Calculated properties

When monoclinic Ba2 O6 Rb3 Ru1 (C2/m) is calculated with DFT-r2SCAN, the heat of formation is -1.87 eV per atom.
When tetragonal Ca1 Ni2 P2 (I4/mmm) is calculated with DFT-r2SCAN, the single-crystal elastic constant C11 is 249 GPa, the single-crystal elastic constant C12 is 52.3 GPa, the single-crystal elastic constant C13 is 76.0 GPa, the single-crystal elastic constant C33 is 222 GPa, the single-crystal elastic constant C44 is 96.3 GPa and the single-crystal elastic constant C66 is 54.4 GPa.